DFT results

- C4H12Cl2CoN20 (P4nc, #104), at 4 GPa: r2SCAN+rVV10 (remark: doubtful) CBM effective mass 9.20 m_e
- LuBiH2O2S2 (Pm): r2SCAN CBM effective mass 0.58 m_e
- wurtzite ZnSe (P63mc), -0.75% uniaxial strain along [1-100]: PBEsol CBM effective mass 0.10 m_e; vs measured: unstrained ZnSe (cubic, F-43m): electron mass 0.16 m_e
- KO (Cmce), +1.5% uniaxial strain along [100], other dimensions held: mBJ CBM effective mass 1.29 m_e